Calculated properties

crystal; space group; system; functional; result
Bi2Te3-type In₂Te₃; -; ultrathin sheet, 2 layers; PBE+D3(BJ); "average nearest-neighbor distance 2.936 Å; thickness d from the bottommost to the topmost atom 16.31 Å; mean interlayer distance 9.395 Å"
Ga₂InN₃; Cmc2₁, no. 36; (100)-oriented surface, 9.9 Å film; PBEsol; "average nearest-neighbor distance 1.933 Å; height difference between the highest and lowest nuclei in the film 8.502 Å; minimum interatomic distance 1.837 Å"
HfO2; P42/nmc; (100) surface, 7.0 Å film; LDA; "average nearest-neighbor distance 1.989 Å; height difference between the highest and lowest nuclei in the film 5.590 Å; minimum interatomic distance 1.973 Å"
GaInP₂; Pmn2₁, no. 31; (100)-oriented surface, 6.1 Å film; PBE; "average nearest-neighbor distance 2.405 Å; height difference between the highest and lowest nuclei in the film 4.595 Å; minimum interatomic distance 2.328 Å"
alpha-GeTe; R3m, no. 160; (11-20)-oriented surface, 6.2 Å film; PBEsol; "average nearest-neighbor distance 2.669 Å; height difference between the highest and lowest nuclei in the film 4.034 Å; minimum interatomic distance 2.564 Å"
AlScYN₃; P3m1, no. 156; (11-20)-oriented surface, 4.7 Å film; LDA; "average nearest-neighbor distance 2.037 Å; height difference between the highest and lowest nuclei in the film 3.431 Å; minimum interatomic distance 1.848 Å"
InGaNAs; R3m; (11-20) surface, 3.7 Å film; LDA; "average nearest-neighbor distance 2.023 Å; height difference between the highest and lowest nuclei in the film 2.854 Å; minimum interatomic distance 1.833 Å"
Ga₅P₃As₂; R3m, no. 160; (11-20)-oriented surface, 7.9 Å film; PBE; "average nearest-neighbor distance 2.381 Å; height difference between the highest and lowest nuclei in the film 6.660 Å; minimum interatomic distance 2.345 Å"
Ti₂SiGe; -; (010) thin film, about 7 Å thick (on the ordered crystal's own axes), with Pt for the outermost Ge; PBEsol; "average nearest-neighbor distance 2.554 Å; thickness d from the bottommost to the topmost atom 5.983 Å; shortest interatomic distance between a substituted site and the remainder of the film 2.505 Å"
MgAgAs-type SnAuSc; -; (110)-oriented surface, 11.3 Å film; PBEsol; "average nearest-neighbor distance 2.740 Å; height difference between the highest and lowest nuclei in the film 9.553 Å; minimum interatomic distance 2.649 Å"
AlGaAsSb; P3m1, no. 156; (11-20)-oriented surface, 10.6 Å film; PBE; "average nearest-neighbor distance 2.538 Å; height difference between the highest and lowest nuclei in the film 9.326 Å; minimum interatomic distance 2.419 Å"
Ti₂CN; R-3m, no. 166; (11-20)-oriented surface, 7.5 Å film; PBEsol; "average nearest-neighbor distance 2.043 Å; height difference between the highest and lowest nuclei in the film 6.067 Å; minimum interatomic distance 1.982 Å"
BiScLi₂S₄; C2/m, no. 12; (010)-oriented surface, 3.8 Å film; PBEsol; "average nearest-neighbor distance 2.401 Å; height difference between the highest and lowest nuclei in the film 2.447 Å; minimum interatomic distance 2.380 Å"
GaInAsSb; R3m, no. 160; (11-20)-oriented surface, 4.3 Å film; PBEsol; "average nearest-neighbor distance 2.522 Å; height difference between the highest and lowest nuclei in the film 3.145 Å; minimum interatomic distance 2.404 Å"
AuCu3-type Pd₃Lu; -; (111)-oriented surface, 6.9 Å film; PBEsol; "average nearest-neighbor distance 2.800 Å; height difference between the highest and lowest nuclei in the film 4.584 Å; minimum interatomic distance 2.796 Å"
TaTiCN; R3m, no. 160; (11-20)-oriented surface, 4.6 Å film; PBEsol; "average nearest-neighbor distance 2.086 Å; height difference between the highest and lowest nuclei in the film 3.179 Å; minimum interatomic distance 2.021 Å"
CrO₂; -; (001) thin film, about 7 Å thick, with Se for the outermost O; PBEsol; "average nearest-neighbor distance 1.909 Å; thickness d from the bottommost to the topmost atom 8.038 Å; shortest interatomic distance between a substituted site and the remainder of the film 2.165 Å"
IrCoNiSi6; P3m1; (11-20) surface, 5.8 Å film; PBEsol; "average nearest-neighbor distance 2.296 Å; height difference between the highest and lowest nuclei in the film 3.957 Å; minimum interatomic distance 2.231 Å"
CoFe; Imma; (001) surface, 15.9 Å film; PBEsol; "average nearest-neighbor distance 2.397 Å; height difference between the highest and lowest nuclei in the film 13.95 Å; minimum interatomic distance 2.340 Å"
Cd₃Nb; Pm-3m, no. 221; (111)-oriented surface, 4.9 Å film; PBEsol; "average nearest-neighbor distance 2.801 Å; height difference between the highest and lowest nuclei in the film 2.965 Å; minimum interatomic distance 2.801 Å"
FeNiB; Ima2; (010) surface, 7.5 Å film; PBEsol; "average nearest-neighbor distance 2.032 Å; height difference between the highest and lowest nuclei in the film 6.522 Å; minimum interatomic distance 1.922 Å"
PtGe₂; Pnnm, no. 58; (001)-oriented surface, 4.4 Å film; PBEsol; "average nearest-neighbor distance 2.462 Å; height difference between the highest and lowest nuclei in the film 2.980 Å; minimum interatomic distance 2.442 Å"
Li2Au3Sn; C2/m; (010) surface, 6.3 Å film; PBE; "average nearest-neighbor distance 2.747 Å; height difference between the highest and lowest nuclei in the film 4.498 Å; minimum interatomic distance 2.699 Å"
WSiC₂; P6₃mc, no. 186; (11-20)-oriented surface, 7.7 Å film; PBEsol; "average nearest-neighbor distance 1.893 Å; height difference between the highest and lowest nuclei in the film 6.383 Å; minimum interatomic distance 1.806 Å"